Simulation summary

MS0 gives caesium bromide [Pm-3m] (on the lattice of TlBr) a hole conductivity effective mass (directional harmonic mean) of 0.906 mₑ.
HSE06 hybrid DFT predicts that HgMg7S6Se2 [P3m1] has a threshold energy for strong absorption (10 per micrometer) of 4.302 eV, a reflectivity at 589 nm of 13.81 %, an index of refraction n for 589 nm light of 2.183, a k (589 nm) of 0.000, an index of refraction n for 193 nm light of 2.955 and a k (193 nm) of 0.880.
DFT (PBEsol) gives Ba3Sr2ZnO6 [C2] a ΔE_f of -2.41 eV/atom.
DFT (PBEsol) predicts that Ta5V4Co [P4/mmm] (on the lattice of Ta5Mn4Co) has an electronic density of states near the Fermi level (within about 0.2 eV) of 1.189 states/eV per atom.
PET-MAD-S 1.6 (machine-learned potential) predicts that ScPd6Pb2 [P-62m] (remark: without LO-TO splitting) has a highest phonon wavenumber at q = 0 (without LO–TO splitting) of 245 cm^-1.
EAM (force field) gives CoAu5 [P4/mmm] a Voigt–Reuss–Hill shear modulus of 33.75 GPa, a VRH Young's modulus of 95.03 GPa, an elastic stiffness coefficient c11 of 229.4 GPa, an elastic stiffness coefficient c12 of 132.1 GPa, an elastic stiffness coefficient c13 of 159.8 GPa and an elastic stiffness coefficient c33 of 186.4 GPa.
DFT (PBEsol) predicts that NbW4V5 [P4/mmm] has an elastic stiffness coefficient c44 of 42.86 GPa, a ν_VRH of 0.389, a longitudinal sound velocity v_l (polycrystalline) of 5.075 km s⁻¹, a transverse sound velocity v_t of the polycrystalline aggregate of 2.165 km s⁻¹ and a θ_D from the mean sound velocity of 299.7 K.
HSE06 hybrid DFT gives Cu7Sn3 [C2/m] (on the lattice of Ni7Sn3) an electronic density of states near the Fermi level (within about 0.2 eV) of 0.213 states/eV per atom.